First-principles data

With PW6B95-D3(BJ) on a saddle from the learned potential OrbMol-v2, we obtain for the gas-phase protolysis ScCp3 + HCl → ScCp2Cl + CpH (remark: not checked against measurements; DFT didn't confirm this saddle) a transition-state electronic energy relative to the separated reactants (singlet path) of 0.5 kJ/mol.

With harmonic transition-state theory on rev-vdW-DF2, we obtain for C6* chain scission to 2 CCC* over Al-terminated Al3Ta(110) (chain-C6: a chain of bare carbon atoms) (remark: this method missed its lab check on barriers) a log10 of the forward rate constant in s⁻¹ (200 °C) of 1.8, a log10 of the forward rate constant in s⁻¹ (300 °C) of 3.8, a log10 of the forward rate constant in s⁻¹ (400 °C) of 5.2 and a log10 of the backward rate constant in s⁻¹ (300 °C, per site at unit coverages) of -15.2.

Calculations on the reaction [C5H7O2]* + HfCp(NMe2)3 → NMe2* + [C5H7O2]Hf(C5H5)(NMe2)2* (HfCp(NMe2)3 = (cyclopentadienyl)tris(dimethylamido)hafnium) at a full inhibitor layer of acetylacetone (enol) (bound by Hacac → C5H7O2* + ½ H2; 2.7 per nm²), less one molecule per cell, on clean (111) facet of Cu (at a gas pressure of 10 Pa, in a 1.48 nm² simulation cell) with transition-state theory on rev-vdW-DF2//r2SCAN+rVV10 (remark: not checked against measurements; a product has no bond to the surface, and might desorb; an unconfirmed saddle; the product can fall back, so it assumes a further step that takes 1 s; with estimated vibrations) yield a log10 of the net rate per site in s⁻¹, ignoring competing reactions (150 °C) of -5.7, a log10 of the net rate per site in s⁻¹, ignoring competing reactions (250 °C) of -5.7 and a log10 of the net rate per site in s⁻¹, ignoring competing reactions (350 °C) of -5.8.

With PBE0-D3(BJ)//ωB97X-D3(BJ), we obtain for gaseous [GaI3]2 (name: gallium triiodide dimer) (remark: not checked against measurements) an adiabatic ionization energy (the cation is rearranged) of 8.31 eV and an adiabatic electron affinity (the anion is rearranged) of 2.70 eV.

Calculations on HfCl4 adsorbed on a full inhibitor layer of trichloro(propyl)silane (bound by Si(nPr)Cl3 + H* → SiC3H7Cl2* + HCl; 2.6 per nm²), less one molecule per cell, on a-Si3N4 surface bearing 4.3 NH2 groups and 4.3 NH groups per nm² (simulation cell cross-section 1.16 nm²) with transition-state theory on ωB97M-V//r2SCAN+rVV10 (remark: not checked against measurements; one patch of a glass that a learned potential made; the slab has a lower form; with estimated vibrations) yield a log10 of the rate constant of molecular desorption in s⁻¹ (150 °C) of 11.4 and a log10 of the rate constant of molecular desorption in s⁻¹ (250 °C) of 12.8.

With ωB97M-V/C-PCM//B3LYP-D4 with no outer waters, we obtain for the aqueous-phase conversion of [Cr(H2O)6]³⁺ to [Cr(C2H8N2)(H2O)4]³⁺ by uptake of neutral C2H8N2 and loss of 2 H2O (ligand, in any protonation state: ethylenediamine) (remark: the same calculation in ωB97M-V/SMD missed its lab check) a log10 of the binding constant at 25 °C of 22.4.

With r2SCAN on HSE06 geometries, we obtain for a pair made of fluorine substituting for oxygen and interstitial fluorine in InGaZnO4 (indium gallium zinc oxide) (space group P2/m) (Ga and Zn ordered in rows, charge +1, spin 1/2, on the O site with 2 Ga and 2 Zn at a mean 1.99 Å, about C1 symmetry, nucleus: F with 1 Ga at 1.83 Å, part of the defect, 4.05 Å from the atom with the most spin) (remark: in a test radical the isotropic part was over 25% off the all-electron value) an isotropic ¹⁹F hyperfine coupling a of -1.01 MHz and an axial ¹⁹F hyperfine coupling b (A∥ = a + 2b) of 1.73 MHz.

With rev-vdW-DF2, we obtain for SiHN(C(CH3)(NCH(CH3)2))(CH(CH3)2) on the Co/Si-terminated CoSi2(110) surface a shortest bond from adsorbate C to surface Si of 2.02 Å, a shortest bond from adsorbate N to surface Si of 1.76 Å, a shortest bond from adsorbate Si to surface Co of 2.14 Å, a shortest bond from adsorbate Si to surface Si of 2.58 Å, a C-C bond length within the adsorbate of 1.53 Å and a longest C-N bond length within the adsorbate of 1.50 Å.